With DFT-PBEsol, we obtain for Be2BO3H (No. 167) ((0001) plane strained biaxially by +1.5%) an average volume per atom of 9.8 Å^3/atom.

Calculations on AlRhRuTi (No. 216) ((110) plane strained biaxially by -2.4%) with hybrid DFT (HSE06) (remark: doubtful) yield a calculated bandgap of 0.29 eV.

With r2SCAN+SOC, we obtain for AuCu3-type Ga3Sc a D(E) averaged from about 0.4 eV below to about 0.4 eV above E_F of 0.354 states/eV per atom.

With DFT (r2SCAN), we obtain for Ta2HfN (No. 129) an E_form of -0.91 eV/atom.

Calculations on Cu4Co3Ta3 (No. 156) with DFT-PBEsol yield a ρ of 12.07 g/cm^3, an avg. NN distance r_NN of 2.559 Å, a lattice constant a of 2.687 Å, a cell length c of 21.43 Å and an average Ta-site bond length (12 nearest neighbors) of 2.722 Å.

Calculations on NiCoPt10 (No. 10) with DFT-PBEsol (remark: not the ground state) yield a calculated bandgap of 0.00 eV.

With hybrid DFT (HSE06), we obtain for CuLiPb2S2F2 (No. 115) ((001) plane strained biaxially by -2.4%) a calculated bandgap of 2.15 eV.

Calculations on SrCdGeSe4 (Ama2) with DFT-PBEsol yield an effective mass of electrons of 0.43 m_0.

With HSE06+D3, we obtain for AgInP2SeS5 (P1) a ρ of 3.843 g/cm^3, an avg. NN distance r_NN of 2.160 Å, a lattice constant a of 6.199 Å, a lattice constant b of 6.239 Å, a cell length c of 7.008 Å and an average In-site bond length (6 nearest neighbors) of 2.668 Å.

With PET-OMat-S (machine-learned potential), we obtain for SrNiRuSn2 (P4/nmm) a min. optical phonon freq. at Γ (imag. as negative) of -35.83 cm^-1.

With DFT-PBEsol, we obtain for Cu2Ag4Au3Sb3 (No. 156) (remark: doubtful) a D(E) averaged from about 0.4 eV below to about 0.4 eV above E_F of 0.315 states/eV per atom.

Calculations on ordered Mg0.2Zn0.8S0.4Se0.6 (No. 160) with DFT (r2SCAN) yield a ρ of 4.420 g/cm^3, an avg. NN distance r_NN of 2.391 Å, a lattice constant a of 3.965 Å, a cell length c of 48.57 Å and an average Zn-site bond length (4 nearest neighbors) of 2.420 Å.

With PET-OMAD-S (machine-learned potential), we obtain for Pb4Mg3S3Se4 (No. 160) an average volume per atom of 23.5 Å^3/atom.

Calculations on La2CaO4 (No. 227) with CAM-B3LYP yield a calculated bandgap of 8.48 eV.

Calculations on C8H5ClN2O6 (No. 2) with rVV10 yield a calculated minimum direct band gap of 2.472 eV.

Calculations on SnZrIn2F10 (No. 12) with DFT (r2SCAN) (remark: doubtful) yield a hole conductivity effective mass (directional harmonic mean) of 1.409 m_0.